Calculations on GdVO4 [I41/a] with a learned potential, on slabs that it relaxed and DFT didn't yield an area-weighted surface energy of the Wulff shape (MLIP-relaxed slabs, no DFT relaxation) of 1.13 J m-2, an area fraction of the dominant facet family in the Wulff shape (MLIP-relaxed slabs, no DFT relaxation) of 21 %, a flatness of the equilibrium crystal shape from slabs relaxed with a machine-learning potential rather than DFT of 1.19, an equilibrium crystal shape (ECS) elongation from MLFF-relaxed slabs without DFT relaxation of 1 and an equilibrium morphology sphericity (slabs optimised by ML potential, not by DFT) of 0.953.
With PBEsol, we obtain for the (111) surface plane of Ni5B2 [C2/c] (non-spin-polarized) a workfunction of 4.7 eV.
Calculations on SrMg2Ga2N4 [P4/m] with G0W0@r2SCAN (with r2SCAN's spin-orbit coupling added) yield a calculated G0W0+SOC direct band gap of 3.20 eV and a calculated minimum direct gap minus fundamental gap from G0W0 with spin-orbit coupling of 0.00 eV.
With r2SCAN+rVV10, we obtain for SiTeS [P2_1/c] a volumetric mass density of 3.56 g/cc, a formation energy ΔEcp relative to the most competing phases of 29 meV/atom and an E_coh of 3.84 eV atom⁻¹.
With r2SCAN, we obtain for the (201) surface of Sr2Pd2Sb [C2/c] a workfunction of 2.9 eV.
With r2SCAN, we obtain for the (101) surface plane of NbGaSi [Cmcm] a surface energy γ of 1.8 J m-2.
With the study of doping limits (r2SCAN+rVV10, against HSE06's band edges), we obtain for CuPt-ordered GaAlAs2 an n-type doping limit (E_CBM − EF) of -0.26 eV and an EF − EV at the p-type doping limit of -0.53 eV.
With r2SCAN, we obtain for La12Ni6Pb [Im-3] a volumetric mass density of 6.85 g/cc, a formation energy ΔEcp relative to the most competing phases of -9 meV/atom, an E_coh of 4.41 eV atom⁻¹ and a DOS(EF) of 1.11 per eV per atom.
With PBEsol, we obtain for Zr8C4N3 [C2/m] a calculated band gap of 0.0 eV.
With r2SCAN, we obtain for Pt6ZnIn [P4/mmm] a mean E_vac for a set of vacancies of 0.92 eV.
Calculations on the (100) surface plane of MgCdTe2 [P-4m2] with HSE06, as a correction to r2SCAN+rVV10 yield a HSE06 ionization potential of 6.07 eV and a depth of the HSE06 conduction band minimum below the vacuum level of 3.71 eV.
Calculations on the (101) surface plane of MnAl2Si [P4_2/mnm] (non-spin-polarized) with r2SCAN (remark: may be polar) yield a surface energy γ of 1.9 J m-2.
With r2SCAN, we obtain for the (100) surface plane of NaCl-type neodymium monoantimonide a workfunction of 4.0 eV.
With r2SCAN, we obtain for the (112) surface of VZn2Al [P4/mmm] a surface energy γ of 1.8 J m-2.
Calculations on the (11-24) surface plane of MnCuGa [P6_3/mmc] with r2SCAN yield a workfunction of 4.3 eV.
Calculations on DyPd2As2 [I4/mmm] with PBEsol yield a volumetric mass density of 9.71 g/cc and a DOS(EF) of 0.28 per eV per atom.